First-principles data

PBE0-D3(BJ) run on gaseous MoO(OEt)4 finished: min. d(Mo-O) (central atom–ligand) = 1.665 Å, d_max(Mo-O), center to ligand = 1.905 Å, IAO atomic charge at the Mo centre = 1.86 e, net atomic charge of the central molybdenum atom by Bader partitioning = 2.80 e
ωB97X-D3(BJ) run on gaseous Mo(O2CH)2⁻, sextet, rearranged, anion of: bis(formato)molybdenum (remark: a ground state's spin is unsure) finished: smallest Mo–O separation = 2.151 Å
PBE0-D3(BJ) run on gaseous [Mo(OEt)4]2 (remark: a ground state's spin is unsure) finished: min. d(Mo-O) (central atom–ligand) = 1.885 Å, d_max(Mo-O), center to ligand = 2.211 Å, IAO atomic charge at the Mo centre = 1.56 e, net atomic charge of the central molybdenum atom by Bader partitioning = 2.27 e, interatomic distance between the two central atoms = 3.313 Å
ωB97X-D3(BJ) run on gaseous MoO2Cl(OiPr), name: chloro(isopropoxo)dioxomolybdenum finished: center-to-ligand d_min(Mo–O) = 1.666 Å, longest centre–ligand distance r_max(Mo–O) = 1.836 Å, interatomic distance d(Mo-Cl) = 2.265 Å, θ_min(Cl–Mo–O) = 109 °, largest Cl–Mo–O bond angle = 110 °, smallest O–Mo–O bond angle = 108 °